Calculated properties

compound & symmetry & system & theory & remark & valence band maximum below the vacuum level [eV] \\
\hline
In4PSb3 & R3m & (11-20) surface, 11.2 Å film & r2SCAN & - & 4.87 \\
AgAlSe2 & P3m1 & (11-20) surface, 7.4 Å film & PBEsol+D3 & - & 5.78 \\
Cs2TlAs & Amm2 & (010) surface, 8.4 Å film & HLE16 & - & 2.49 \\
Cs$_2$CdGeTe$_4$(100) surface & I$\bar{4}$2m, tetragonal & 13.5 Å film & HISS+SOC & - & 5.58 \\
Rb$_2$PdBr$_4$Cl$_2$(101) surface & I4/mmm, tetragonal & 5.9 Å film & r²SCAN+rVV10 & - & 6.45 \\
Ge$_2$O$_3$ & - & freestanding sheet & revTPSS & - & 6.03 \\
InCuGa$_2$O$_4$(11$\bar{2}$0) surface & P$\bar{6}$m2, hexagonal & 6.0 Å film & PBEsol & doubtful: the cells may differ in a second way, such as a distortion that only some of them made, so their differences needn't come from the stated change & 4.82 \\
CdZn$_2$STe$_2$(010) surface & Imm2, orthorhombic & 12.8 Å film & r2SCAN & - & 5.33 \\
ordered GaP$_{0.4}$Sb$_{0.6}$(100) surface & Imm2, orthorhombic & 8.3 Å film & r²SCAN-L & - & 4.97 \\
ScPS4 & - & neutral S vacancy (site 2 of 4) in a sheet, 36-atom cell & r²SCAN+D3(BJ)-ATM & doubtful & 6.21 \\
HgGeSb$_2$(110) surface & I$\bar{4}$2d, tetragonal & 11.2 Å film & r2SCAN & - & 4.63 \\
SnSe2 & R-3m & sheet, 5 layers & r2SCAN & - & 6.32 \\
GaAl$_2$As$_3$(100) surface & Cmc2$_1$, orthorhombic & 12.0 Å film & LDA & - & 5.45 \\
MgCdZn$_2$O$_4$(100) surface & I$\bar{4}$m2, tetragonal & 6.6 Å film & r2SCAN & - & 4.62 \\
PbClI & P3m1, trigonal & freestanding sheet, 2 layers & rev-vdW-DF2 & doubtful & 6.63 \\
Pb$_4$CdTe$_5$(100) surface & C2/m, monoclinic & 11.6 Å film & r²SCAN-L & - & 4.50 \\
Y$_2$V$_2$O$_7$(110) surface & C2/m, monoclinic & 10.7 Å film & PBEsol & - & 3.09 \\
HgZn$_3$S$_3$Te(11$\bar{2}$0) surface & P3m1, trigonal & 10.0 Å film & HSE06 & - & 5.77 \\
FrLiHgSe2 & I-4m2 & (100) surface, 4.4 Å film & HSE03 & - & 5.22 \\
SrO$_4$Cl$_2$ & - & freestanding sheet & HSE06 & - & 5.80 \\
Na$_2$InGaSe$_4$(100) surface & I$\bar{4}$, tetragonal & 13.4 Å film & optB88-vdW & - & 5.64 \\
ordered Cd$_{0.5}$Hg$_{0.5}$Se(010) surface & Cm, monoclinic & 8.7 Å film & rev-vdW-DF2 & - & 5.51 \\
HfPtSe$_3$Te & Cm, monoclinic & freestanding sheet, 1 layer & r2SCAN & doubtful & 4.70 \\
BaZrP2 & R-3m & (11-20) surface, 3.9 Å film & HSE12s & doubtful: this k-mesh is coarse for a metal & 4.18 \\